First-principles data

compound  space group  system  method  remark  result
monoclinic hafnium oxide  -  (F_O–V_O) defect complex, charge 0, spin 1/2, on the O site with 4 Hf at a mean 2.20 Å and the O site with 3 Hf at a mean 2.08 Å, about C1 symmetry, nucleus: Hf with 5 O at 2.09 to 2.22 Å and 1 F at 2.21 Å, with the most spin  DD-PBE0 on HSE06 geometries  hardly checked against measurements for such a metal; the orbital term is left out, and may be large; the isotropic part lacks core polarization  A_iso(¹⁷⁷Hf) -12.2 MHz; ¹⁷⁷Hf dipolar HFC A_dip (A∥ = A_iso + 2A_dip) 8.35 MHz
gaseous WF3  -  -  ωB97M-V//PBE0-D3(BJ)  -  broken-symmetry (BS) doublet energy referenced to the quartet 16.1 kJ/mol
CO2* → CO* + O* on Pt(111)  -  -  harmonic transition-state theory on RPBE//rev-vdW-DF2  the reactant is unbound in this method, so this means little  log10 k_f(200 °C) in s⁻¹ -6.6; log10 k_f(300 °C) in s⁻¹ -3.6; log10 k_f(400 °C) in s⁻¹ -1.5
planar-constrained hexagonal h-GaN with 4.17% of the cations replaced by Sc  -  zero stress, one Ga46Sc2N48 special quasirandom structure (SQS)  HSE06 on r2SCAN+rVV10 geometries  not checked against measurements  relative energy (wurtzite phase = 0) 452.2 meV per formula unit
elementary step *Al(N(CH3)2)I → *Al(N(CH3)2) + *I on the Al termination of γ-TiAl(110)  -  -  harmonic transition-state theory on optB88-vdW//rev-vdW-DF2  the same calculation in rev-vdW-DF2 missed its lab check on barriers; the saddle has no imaginary mode on a rigid slab  log10 k_f(200 °C) in s⁻¹ 4.7; log10 k_f(300 °C) in s⁻¹ 6.1; log10 k_f(400 °C) in s⁻¹ 7.0; log10 of the site-normalized backward rate constant in s⁻¹ at unit coverages, 300 °C 12.4
TiN  Fm-3m  (501) surface, unreconstructed, vicinal to (100)  r2SCAN+rVV10 on rescaled PBEsol geometries  not checked against measurements  surface formation energy 2.14 J/m²
wurtzite AlN:Si with 6.25% cation-site substitution and 2.08% of cation sites vacant for charge compensation  -  (0001) film, 0% epitaxial strain, one Al44Si3N48 SQS supercell  DFT (PBEsol)  the same calculation in r2SCAN+rVV10 missed its lab check  optical dielectric constant normal to the c-axis 4.56; ε_∞ parallel to c 4.78
aqueous deprotonation C3H5O3⁻ → C3H4O3²⁻ + H⁺  -  ligand, in any protonation state: L-lactate  LC-ωPBE-D3(BJ)/SMD//B3LYP-D4 with no outer waters and a literature proton hydration energy  the same calculation in ωB97M-V/SMD missed its lab check; the method's mean absolute error on like measurements is 3.8 log units  ionisation constant pKa at 25 °C 29.1
reaction Nb(NH2)(g) + e⁻ → Nb⁺(g) + NH2(g) + 2e⁻  -  -  ωB97M-V//ωB97X-D3(BJ)  not checked against measurements; an atom's spin-orbit lowering may be too small  thermochemical threshold at 0 K 10.42 eV
the gas-phase dissociative ionization e⁻ + ScCl3(OH2) → ScCl2(OH2)⁺ + Cl + 2 e⁻  -  -  B2GP-PLYP-D3(BJ)//ωB97X-D3(BJ)  not checked against measurements  thermochemical threshold at 0 K 11.51 eV
(Li, Si)-codoped w-AlN with Li on 2.08% and Si on 4.17% of cation sites  -  zero stress, one Al45Si2LiN48 special quasirandom structure (SQS)  DFT (PBEsol)  the same calculation in HSE06 missed its lab check  calculated energy band gap (counting any defect levels) 3.30 eV
α-cristobalite SiO2(101) surface with 4.9 single silanols/nm²  -  etch step (*O)2Si(OH)2 + H2O(g) + NH3(g) → (*O)Si(OH)3 + *OH + NH3(g) (H2O breaking the Si-O back bond, with NH3 as the proton's relay; once the site has reacted with 1 H2O), periodic slab with a lateral area of 1.63 nm²  rev-vdW-DF2//r2SCAN+rVV10  r2SCAN+rVV10 missed its lab check on barriers; a higher saddle may lie on the way; the saddle covers only a later part of the step; the saddle covers only part of the step  reverse activation barrier with respect to the adsorbed final state 0.41 eV
Al2O3 film on the Al0.25Ga0.75N(0001) substrate  -  mean line of the regular O atoms inside the amorphous Al2O3 in a stack  r2SCAN ΔSCF on HSE06 geometries  one small model of the interface; the glass has partly ordered  O 1s binding energy relative to the Al0.25Ga0.75N VBM, calibrated to one measured peak 529.58 eV
clean Ru(0001) surface  -  band of the Hf-Cl stretch of Cl bonded to Hf (one mode per cell) at the reacting site after the step HfCl4 → HfCl3* + Cl*, lateral cell size 1.0 nm²  DFT (PBEsol)  the product may have lower forms  d_avg of the bonds involved in the stretching mode 2.323 angstrom
V_O + Cl near the interface of a-Al2O3 on bixbyite In2O3(001)  -  4.7 Å past interface 1 into the bixbyite In2O3  HSE06 hybrid DFT  one site in one model  net spin magnetic moment in charge state +1 0.00 μB; nearest-neighbour distance of the Cl atom (Cl–In), q = +1 2.428 angstrom; IAO partial charge on Cl (charge state +1) -0.06 e
AlN(0001) with OH and H2O coadsorbed in a 3:1 ratio and occupying all top-layer Al sites  -  band of the torsion of OH bonded to Al (mixed with the torsion of OH2 bonded to Al; one mode per cell), lateral cell size 1.0 nm²  r2SCAN+rVV10  the slab has an unscreened polarization field; noisy force constants  harmonic vibrational wavenumber ν̃ 648 1/cm